First-principles data

Formula & Case & Theory & Remark & Initial-state In 1s binding-energy shift (relative to its element's mean in the defect-free film) [eV] & Initial-state In 1s binding-energy shift (relative to the same atom without the defect) [eV] \\
\hline
glassy InGaZnO₄ & In atom (bonded to 4 O and 1 H; to 6 O without the defect; 1.91 Å from the defect) at an O vacancy holding one H (charge -1; as H on metal; the missing O was bonded to 3 In and 1 Zn; nearest metals In at 2.1 Å, Zn at 2.3 Å, In at 2.5 Å, In at 2.8 Å and Ga at 3.0 Å) & r2SCAN meta-GGA & not checked against measurements; a learned potential made the glass; it may ionize in a larger cell; metals trap two of the electrons, and in HSE06 such forms are almost never as stable as charge +1; includes a lasting rearrangement of the glass; without the cell's charged background, about 0.2 eV higher per unit of positive charge; with the core hole its sign may differ & 0.35 & 0.43 \\